[r²SCAN+SOC] calcium gallium sulfide (CaGa2S4) (space group Cccm, #66), holes: S (300 K, doping 1e+18 cm⁻³) = 600 μV K⁻¹, S (300 K, doping 1e+19 cm⁻³) = 403 μV K⁻¹, S (300 K, doping 1e+20 cm⁻³) = 217 μV K⁻¹, S (300 K, doping 1e+21 cm⁻³) = 65 μV K⁻¹
[r²SCAN+SOC] Ca2CdAs2 (space group Cmc21, #36), holes: S (300 K, doping 1e+18 cm⁻³) = 421 μV K⁻¹, S (300 K, doping 1e+19 cm⁻³) = 237 μV K⁻¹, S (300 K, doping 1e+20 cm⁻³) = 102 μV K⁻¹, S (300 K, doping 1e+21 cm⁻³) = 44 μV K⁻¹
[HSE06+SOC] YRh3Si2 (space group P6/mmm), electrons: S (300 K, doping 1e+18 cm⁻³) = -3 μV K⁻¹, S (300 K, doping 1e+19 cm⁻³) = -3 μV K⁻¹, S (300 K, doping 1e+20 cm⁻³) = -3 μV K⁻¹, S (300 K, doping 1e+21 cm⁻³) = -5 μV K⁻¹
[r²SCAN+SOC] Y2GeNbN5 (space group Cmc21, #36), electron carriers (remark: The undoped crystal's own electrons and holes change the coefficient by 10 μV/K or more up to 10¹⁸ per cm³ at 600 K and up to 10¹⁹ at 900 K, and the second set's often at heavier doping and lower temperature too. Those values hang on the gap, and on giving electrons and holes the same relaxation time. r2SCAN usually makes a gap too narrow. HSE06 gives these bands a gap of 1.09 eV): S (300 K, doping 1e+18 cm⁻³) = -427 μV K⁻¹, S (300 K, doping 1e+19 cm⁻³) = -235 μV K⁻¹, S (300 K, doping 1e+20 cm⁻³) = -85 μV K⁻¹, S (300 K, doping 1e+21 cm⁻³) = -19 μV K⁻¹